Simulation summary

r2SCAN+rVV10 predicts that an unsupported 8-cation-layer (011) slab cleaved from ferroelectric o-ZrO₂ (Pca21) (c as the polar axis, 3 O removed from each side per 38 Å² cell, 2 F added for every O removed) (remark: not checked against measurements) has a mean bond distance from F to its 2 nearest-neighbor cations at the surface the polarization points away from of 2.16 Å and an average Bader charge of F bonded to 2 cations at the negative polar face of -0.78 e.